With r2SCAN meta-GGA, we obtain for Ir at the Si position in β-Si3N4 (net spin 1 μB at charge 0 and 2 μB at charge -1) (remark: the spin is unsure; from an extrapolated curve; such barriers missed their lab check, and real ones can be far lower) a ΔEb for electron capture, q = 0 (classical, from potential energy curves along the configuration coordinate) of 1.99 eV and a classical hole capture barrier at charge -1 from the configuration coordinate diagram of 1.01 eV.
Calculations on a Zn atom (neighbours O at 1.92, 1.95, 1.96 and 2.00 Å; nearest metal Zn at 2.80 Å) in amorphous oxide with a metal composition of In:Ga:Zn = 3:1:2 (defect-free, quenched sample 4) with r²SCAN ΔSCF (remark: not checked against measurements; a learned potential made the glass) yield a core-electron binding energy shift ΔCEBE of Zn 2p from the Zn mean in the defect-free film of -0.11 eV.
With ωB97M-V//ωB97X-D3(BJ), we obtain for I-atom loss on electron ionization of gaseous NiI(NH2) (products: Ni(NH2)⁺ + I + 2 e⁻) (remark: not checked against measurements) a thermodynamic threshold (T = 0 K) of 10.48 eV.
With ωB97M-V/C-PCM//B3LYP-D4, we obtain for HF-induced Si–C bond rupture in SiF3-CH2SiH3 (a molecular model of SiC or SiCO) in aqueous media (3 further explicit waters, etchant at 1 mol/L, associative path) (remark: this method missed its lab check; the change with temperature is unreliable) a decadic logarithm of the Eyring–Polanyi rate per bond in s⁻¹ at 80 °C with etchant at 1 mol dm⁻³ of -10.4.